Calculated properties

* F/W(110) at a coverage of 7.1 atoms/nm², recoil ejection of F from the surface, kick along the outward normal to the F atom, which has 2 F-W bonds to the surface and is outermost, 0.85 nm² cell at 0 K: r²SCAN molecular dynamics (remark: this method missed its lab check on differences between elements' cohesive energies; from the kinematics of one elastic head-on hit from behind, so not a sputtering threshold) minimum He ion energy to give the threshold recoil 9.29 eV, minimum Ne ion energy to give the threshold recoil 5.35 eV, minimum Ar ion energy to give the threshold recoil 6.12 eV, minimum Kr ion energy to give the threshold recoil 8.87 eV, minimum Xe ion energy to give the threshold recoil 12.1 eV, minimum electron energy to give the threshold recoil 44.3 keV
* Si(111), with one CH3 on each top Si atom, recoil ejection of Si from the surface, kick along the outward normal to the Si atom, which has 4 Si-Si bonds to the surface and lies 3.09 Å below the highest atom, 1.15 nm² cell at 0 K: r²SCAN molecular dynamics (remark: this method missed its lab check on differences between elements' cohesive energies; it passes close to another atom; from the kinematics of one elastic head-on hit from behind, so not a sputtering threshold) minimum He ion energy to give the threshold recoil 36.8 eV, minimum Ne ion energy to give the threshold recoil 16.5 eV, minimum Ar ion energy to give the threshold recoil 16.6 eV, minimum Kr ion energy to give the threshold recoil 21.4 eV, minimum Xe ion energy to give the threshold recoil 27.7 eV, minimum electron energy to give the threshold recoil 176 keV
* Cl-Ge(111) with one Ge-Cl bond on each topmost Ge atom, recoil ejection of Cl from the surface, kick along the outward normal to the Cl atom, which has 1 Cl-Ge bond to the surface and is outermost, 1.25 nm² cell at 0 K: r²SCAN molecular dynamics (remark: this method missed its lab check on differences between elements' cohesive energies; from the kinematics of one elastic head-on hit from behind, so not a sputtering threshold) minimum He ion energy to give the threshold recoil 10.7 eV, minimum Ne ion energy to give the threshold recoil 4.21 eV, minimum Ar ion energy to give the threshold recoil 3.91 eV, minimum Kr ion energy to give the threshold recoil 4.66 eV, minimum Xe ion energy to give the threshold recoil 5.81 eV, minimum electron energy to give the threshold recoil 59.4 keV
* initially bare TiN(100), then modified (N replaced by 2 O: 8.4 per nm²), recoil ejection of O from the surface, kick along the outward normal to the O atom, which has 2 O-Ti bonds to the surface and is outermost, 0.71 nm² cell at 0 K: r²SCAN molecular dynamics (remark: not checked against measurements; from the kinematics of one elastic head-on hit from behind, so not a sputtering threshold) minimum He ion energy to give the threshold recoil 16.6 eV, minimum Ne ion energy to give the threshold recoil 10.8 eV, minimum Ar ion energy to give the threshold recoil 13.0 eV, minimum Kr ion energy to give the threshold recoil 19.8 eV, minimum Xe ion energy to give the threshold recoil 27.5 eV, minimum electron energy to give the threshold recoil 72.5 keV
* Si<sub>0.5</sub>Ge<sub>0.5</sub>(100)-(2×1):Cl surface with one Cl bonded to each dimer atom, recoil ejection of Cl from the surface, kick 25° from the outward normal at a random open azimuth to the Cl atom, which has 1 Cl-Ge bond to the surface and is outermost, 1.22 nm² cell at 0 K: r²SCAN molecular dynamics (remark: not checked against measurements; from the kinematics of one elastic head-on hit from behind, so not a sputtering threshold) minimum He ion energy to give the threshold recoil 12.2 eV, minimum Ne ion energy to give the threshold recoil 4.83 eV, minimum Ar ion energy to give the threshold recoil 4.48 eV, minimum Kr ion energy to give the threshold recoil 5.34 eV, minimum Xe ion energy to give the threshold recoil 6.66 eV, minimum electron energy to give the threshold recoil 67.6 keV
* fluorinated α-Al2O3(1-102), with 8.2 terminal F and 8.2 bridging F per nm², recoil ejection of F from the surface, kick along the outward normal to the F atom, which has 1 F-Al bond to the surface and lies 0.01 Å below the highest atom, 1.22 nm² cell at 0 K: r²SCAN molecular dynamics (remark: not checked against measurements; from the kinematics of one elastic head-on hit from behind, so not a sputtering threshold) minimum He ion energy to give the threshold recoil 14.4 eV, minimum Ne ion energy to give the threshold recoil 8.32 eV, minimum Ar ion energy to give the threshold recoil 9.51 eV, minimum Kr ion energy to give the threshold recoil 13.8 eV, minimum Xe ion energy to give the threshold recoil 18.8 eV, minimum electron energy to give the threshold recoil 67.5 keV
* initially bare Cu(111), then modified (added F: 1.5 per nm²), recoil ejection of F from the surface, kick along the outward normal to the F atom, which has 3 F-Cu bonds to the surface and is outermost, 0.66 nm² cell at 0 K: r²SCAN molecular dynamics (remark: this method missed its lab check on differences between elements' cohesive energies; may be off, as the trajectory didn't conserve energy well; the fragment may still share charge with the slab where its flight was stopped; from the kinematics of one elastic head-on hit from behind, so not a sputtering threshold) minimum He ion energy to give the threshold recoil 7.40 eV, minimum Ne ion energy to give the threshold recoil 4.26 eV, minimum Ar ion energy to give the threshold recoil 4.87 eV, minimum Kr ion energy to give the threshold recoil 7.06 eV, minimum Xe ion energy to give the threshold recoil 9.63 eV, minimum electron energy to give the threshold recoil 35.6 keV
* β-Si3N4(0001) with 6.0 Cl and 6.0 NH per nm², recoil ejection of Cl from the surface, kick along the outward normal to the Cl atom, which has 1 Cl-Si bond to the surface and is outermost, 1.50 nm² cell at 0 K: r²SCAN molecular dynamics (remark: not checked against measurements; the fragment may still share charge with the slab where its flight was stopped; from the kinematics of one elastic head-on hit from behind, so not a sputtering threshold) minimum He ion energy to give the threshold recoil 15.3 eV, minimum Ne ion energy to give the threshold recoil 6.03 eV, minimum Ar ion energy to give the threshold recoil 5.60 eV, minimum Kr ion energy to give the threshold recoil 6.68 eV, minimum Xe ion energy to give the threshold recoil 8.33 eV, minimum electron energy to give the threshold recoil 83.3 keV
* bare cubic TaN(100), recoil ejection of N from the surface, kick along the outward normal to the N atom, which has 5 N-Ta bonds to the surface and is outermost, 0.77 nm² cell at 0 K: r²SCAN molecular dynamics (remark: not checked against measurements; r2SCAN probably overstates the slab's magnetism; from the kinematics of one elastic head-on hit from behind, so not a sputtering threshold) minimum He ion energy to give the threshold recoil 11.3 eV, minimum Ne ion energy to give the threshold recoil 8.04 eV, minimum Ar ion energy to give the threshold recoil 10.1 eV, minimum Kr ion energy to give the threshold recoil 15.9 eV, minimum Xe ion energy to give the threshold recoil 22.3 eV, minimum electron energy to give the threshold recoil 47.5 keV
* chlorinated monoclinic HfO2(-111), with 2.3 terminal Cl and 6.9 bridging Cl per nm², recoil ejection of Cl from the surface, kick along the outward normal to the Cl atom, which has 2 Cl-Hf bonds to the surface and lies 0.69 Å below the highest atom, 1.31 nm² cell at 0 K: r²SCAN molecular dynamics (remark: not checked against measurements; from the kinematics of one elastic head-on hit from behind, so not a sputtering threshold) minimum He ion energy to give the threshold recoil 17.1 eV, minimum Ne ion energy to give the threshold recoil 6.73 eV, minimum Ar ion energy to give the threshold recoil 6.24 eV, minimum Kr ion energy to give the threshold recoil 7.44 eV, minimum Xe ion energy to give the threshold recoil 9.29 eV, minimum electron energy to give the threshold recoil 92.2 keV
* O/Ru(0001) at a coverage of 4.0 atoms/nm², recoil ejection of O from the surface, kick along the outward normal to the O atom, which has 3 O-Ru bonds to the surface and is outermost, 0.76 nm² cell at 0 K: r²SCAN molecular dynamics (remark: this method missed its lab check on differences between elements' cohesive energies; from the kinematics of one elastic head-on hit from behind, so not a sputtering threshold) minimum He ion energy to give the threshold recoil 9.82 eV, minimum Ne ion energy to give the threshold recoil 6.37 eV, minimum Ar ion energy to give the threshold recoil 7.70 eV, minimum Kr ion energy to give the threshold recoil 11.7 eV, minimum Xe ion energy to give the threshold recoil 16.2 eV, minimum electron energy to give the threshold recoil 44.0 keV
* clean GaN(10-10), recoil ejection of N from the surface, kick 50° from the outward normal at a random open azimuth to the N atom, which has 3 N-Ga bonds to the surface and is outermost, 0.99 nm² cell at 0 K: r²SCAN molecular dynamics (remark: not checked against measurements; it probably has to squeeze past another atom; from the kinematics of one elastic head-on hit from behind, so not a sputtering threshold) minimum He ion energy to give the threshold recoil 11.9 eV, minimum Ne ion energy to give the threshold recoil 8.49 eV, minimum Ar ion energy to give the threshold recoil 10.7 eV, minimum Kr ion energy to give the threshold recoil 16.7 eV, minimum Xe ion energy to give the threshold recoil 23.6 eV, minimum electron energy to give the threshold recoil 50.0 keV